Simulation summary

Q: What does PBEsol give for Ta2Nb3C2N3 (Amm2, #38) ((001) plane strained biaxially by +3.6%)?
A: The electronic density of states near the Fermi level (within about 0.2 eV) is 0.517 states/eV per atom, the ΔE vs. the undeformed cell is 58.49 meV per atom and the half-trace of the in-plane stress tensor (compression negative) is 22.76 GPa.

Q: What does PBE give for PtCuAl (Imm2, #44)?
A: The electronic density of states near the Fermi level (within about 0.2 eV) is 0.296 states/eV per atom and the avg. Fermi velocity v_F is 9.125 10⁵ m/s.

Task: estimate the r2SCAN result for BiO2 (P42/mnm, #136) (uniaxial strain ∥ [001]: +1.2%).
Answer: electronic density of states near the Fermi level (within about 0.2 eV) 0.354 states/eV per atom, ΔE vs. the undeformed cell 1.014 meV per atom and longitudinal stress in uniaxial tension (+) or compression (−) 2.129 GPa

Q: What does PBEsol give for ordered Ge0.5Si2.5C (R3m, #160)?
A: The electronic density of states near the Fermi level (within about 0.2 eV) is 0.249 states/eV per atom.